DFT results

- hydrogenated amorphous carbon (a-C:H) with 36% H (modelled as C96H54), one He atom: transition-state theory on rev-vdW-DF2 on r2SCAN+rVV10 geometries (remark: not checked against measurements; the glass is a bond-switching model; uncertain by an order of magnitude or more; a real film may be far more permeable) common logarithm of the infinite-dilution permeability in mol m⁻¹ s⁻¹ Pa⁻¹ at T = 25 °C (median of 5 supercells) -22.5, common logarithm of the infinite-dilution permeability in mol m⁻¹ s⁻¹ Pa⁻¹ at T = 200 °C (median of 5 supercells) -19.1, common logarithm of the infinite-dilution permeability in mol m⁻¹ s⁻¹ Pa⁻¹ at T = 400 °C (median of 5 supercells) -17.3
- [Fe(C₄H₅O₆)(H₂O)₄]²⁺(aq), octahedral, sextet, ligand bound by 1 alcohol OH and 1 carboxyl O, protonated at alcohol O, carboxyl O and coordinated alcohol O; ligand, in any protonation state: L-tartrate: ωB97M-V/SMD//B3LYP-D4 with no outer waters partial charge on Fe from IAO population analysis 1.97 e, intrinsic atomic orbital charge on the L-tartrate ligand -0.49 e, mean q_IAO per H₂O ligand 0.13 e, most positive H atomic charge (IAO) 0.458 e, spin density condensed to the iron atom 4.36
- antiparallel MoS₂/WS₂ van der Waals bilayer with stacking sequence AbA/CbC (bottom layer first), sites lettered from the bottom, anions in capitals, strained to a common lattice, doped by two symmetric gates, carriers at 300 K, atoms held fixed, steps are vacuum above minus below, each extrapolated to the plane midway between the outermost atoms: DFT (LDA) (remark: the same calculation in r2SCAN+rVV10 missed its lab check) ΔV at nh = 3×10¹³ cm⁻² 66.1 mV, ΔV at nh = 1×10¹³ cm⁻² 48.2 mV, ΔV at nh = 0.3×10¹³ cm⁻² 40.9 mV, electrostatic potential difference across the undoped stack 37.6 mV, electrostatic potential jump at a sheet electron density of 0.3×10¹³ cm⁻² 52.7 mV, electrostatic potential jump at a sheet electron density of 1×10¹³ cm⁻² 82.1 mV
- magnesium aluminium oxide spinel (Fd-3m), substitutional B on the Al site: DD-RSH-CAM (remark: this charge state isn't settled) d_min(B–O), q = 0 1.37 Å, B displacement from the ideal lattice site, charge state 0 0.94 Å, d_min(B–O), q = -2 1.36 Å, B displacement from the ideal lattice site, charge state -2 1.30 Å
- amorphous Al₂O₃ bearing 7.2 OH per nm², with adsorbed SiHCl₃, coverage 0.90 per nm², reacted: split into SiOH2Cl2 (with OH from the surface, unbound) and Cl (on Al), 1 Si-Cl bond opened: RPBE-D3//r2SCAN+rVV10 (remark: not checked against measurements; one small patch, and a learned potential made the glass; the surface is metastable, as it has a lower form; other products may be lower) reactive adsorption energy relative to the gas-phase molecule (negative = exothermic) -1.24 eV
- amorphous Si3N4 with 4.3 NH2 and 4.3 NH per nm², reaction N-H* + Ru(tmm)(CO)3 → N-Ru(CO)3(tmm·H)* (Ru(tmm)(CO)3 = tricarbonyl(trimethylenemethane)ruthenium) at a full inhibitor layer of butyltrihydroxysilane (bound by Si(nBu)(OH)3 + NH2* → SiC4H11O3* + NH3; 3.4 per nm²), less one molecule per cell,, 1.16 nm² cell, gas at 10 Pa: transition-state theory on rev-vdW-DF2//r2SCAN+rVV10 (remark: not checked against measurements; its edge-sharing tetrahedra may be unusually reactive; one patch of a glass that a learned potential made; the product can fall back, so it assumes a further step that takes 1 s; the reference layer relaxed to a lower form; the slab has a lower form; with estimated vibrations) log10 of the site-normalised net rate (s⁻¹) at 150 °C, parallel reactions not considered -24.2, log10 of the site-normalised net rate (s⁻¹) at 250 °C, parallel reactions not considered -22.2, log10 of the site-normalised net rate (s⁻¹) at 350 °C, parallel reactions not considered -20.8
- unimolecular decomposition Sn(SiCl₃)Cl₃⁻ → SiCl₃ + SnCl₃⁻ in vacuum: ωB97M-V//ωB97X-D3(BJ) (remark: not checked against measurements) dissociation energy (T = 0 K) 0.87 eV
- bare Ru(0001), tricarbonyl(trimethylenemethane)ruthenium adsorbed on a full inhibitor layer of methanethiol (bound by MeSH → CH3S* + ½ H2; 6.3 per nm²), less one molecule per cell,, 1.57 nm² cell, gas at 10 Pa: transition-state theory on optB88-vdW//r2SCAN+rVV10 (remark: not checked against measurements; with estimated vibrations) log10 of the equilibrium fractional coverage by the intact molecule at 250 °C, ignoring reactions -7.9